First-principles data

Compound	Space group	System	Functional	Remark	Substitution energy E_sub [eV]
Sr3SiO	Pnma	Sn substituting for Si, 1 in 8	r²SCAN+rVV10	doubtful: it includes the strain energy of another functional's geometry	-0.91
K2NbCl6	P4/mnc, no. 128	iodine-for-chlorine substitution (1-fold site), 1/24 substitution	SevenNet-l3i5 (machine-learned potential)	-	0.94
TaCuGa2	P4/mmm	Mo substituting for Ta, 1 in 8	r²SCAN	-	0.61
SrMg5In2	Immm, no. 71	tin-for-indium substitution, 1/6 substitution	optB86b-vdW	doubtful: it includes the strain energy of another functional's geometry	-0.46
InGaPSb	Cm, no. 8	aluminum-for-indium substitution (next to 1 P and 3 Sb), 1/9 substitution	HSE	doubtful: it includes the strain energy of another functional's geometry	-0.50
orthorhombic Cu3AsS4	-	gallium-for-copper substitution (site 1 of 2), 1/12 substitution	GGA-PBEsol	-	-0.11
Ti2TaCo7Pt2	P2/m, no. 10	copper-for-cobalt substitution (next to 8 Co, 2 Ta and 2 Ti), 1/14 substitution	GGA-PBEsol	doubtful: it relaxed to a cell whose proportions differ from the given one's by over 8%	0.46
CsCl-type VRu	-	gold-for-vanadium substitution, 1/16 substitution	r²SCAN	-	0.46
In2GaSb3	P3m1, no. 156	mercury-for-gallium substitution (site 1 of 2), 1/8 substitution	r²SCAN	-	0.79
A15 Nb3Al	Pm-3n	Cr substituting for Al, 1 in 16	r²SCAN+rVV10	-	1.07
Mg4La2IrRh	Amm2, no. 38	calcium-for-magnesium substitution (next to 2 Ir, 5 La, 4 Mg and 1 Rh), 1/12 substitution	HSE	-	0.62
AuSnAs	P3m1, no. 156	lead-for-tin substitution, 1/9 substitution	r²SCAN	-	0.20
Ag2CuAsO4	P1	Cl substituting for O (site 3 of 4), 1 in 16	HSE	doubtful: it includes the strain energy of another functional's geometry	0.74
Ga2Al3PAs4	R3m, no. 160	zinc-for-aluminum substitution (site 2 of 3), 1/21 substitution	PET-OMat-S (machine-learned potential)	-	0.76
Nb2Cu3Al	P63/mmc	Zr substituting for Nb, 1 in 12	PET-OMat-S (machine-learned potential)	-	-0.27
α-NbPd3	-	tin-for-palladium substitution (site 1 of 2), 1/27 substitution	SCAN+rVV10	doubtful: it includes the strain energy of another functional's geometry	0.21
MgCrGaS4	Imma, no. 74	arsenic-for-sulfur substitution (next to 1 Cr, 2 Ga and 1 Mg), 1/16 substitution	PET-OMat-S (machine-learned potential)	-	2.04
V7Pt	Im-3m, no. 229	palladium-for-platinum substitution, 1/4 substitution	HSE	-	1.63
chalcopyrite MgSiP2	-	rhenium-for-magnesium substitution, 1/16 substitution	r²SCAN	-	3.66
ScZr3O	R-3m, no. 166	tungsten-for-zirconium substitution, 1/21 substitution	HSE	doubtful: it includes the strain energy of another functional's geometry	2.19
Au9CuIn2	P4/mmm	Ga substituting for Au (site 4 of 4), 1 in 18	MACE-MPA-0 (machine-learned potential)	-	-0.21
V2GaC MAX phase	-	mercury-for-gallium substitution, 1/8 substitution	SevenNet-l3i5 (machine-learned potential)	-	1.16
wolframite-type InVO4	P2/c, no. 13	manganese-for-vanadium substitution, 1/4 substitution	r²SCAN	-	3.85
SrHfV2O8	C2/m, no. 12	nitrogen-for-oxygen substitution (site 2 of 3), 1/32 substitution	GGA-PBEsol	-	5.32
SrPd4Ag	F-43m, no. 216	barium-for-strontium substitution, 1/4 substitution	MS1	doubtful: it includes the strain energy of another functional's geometry	0.57
TiSi4C5	Imm2, no. 44	germanium-for-carbon substitution (next to 4 Si), 1/25 substitution	PET-MAD-S 1.6+D3(BJ) (machine-learned potential)	doubtful: the cell isn't fully relaxed	3.48
famatinite-type Cu3SbSe4	-	sodium-for-antimony substitution, 1/4 substitution	r²SCAN+D3(BJ)-ATM	-	-0.27
Y3CuGeS7	P63	Cl substituting for S (site 2 of 3), 1 in 28	r²SCAN+D3(BJ)-ATM	-	0.65
kesterite Cu2ZnSnS4	-	calcium-for-zinc substitution, 1/4 substitution	GGA-PBEsol	-	-1.71
Y2Ir2O7	Fd-3m, no. 227	antimony-for-iridium substitution, 1/8 substitution	rev-vdW-DF2	doubtful: it includes the strain energy of another functional's geometry	-0.71
orthorhombic LaGaO3	-	niobium-for-lanthanum substitution, 1/8 substitution	r²SCAN	doubtful: it includes the strain energy of another functional's geometry	6.10
Mo3Al2C	P4132	Tl substituting for Al, 1 in 8	GGA-PBEsol	-	1.89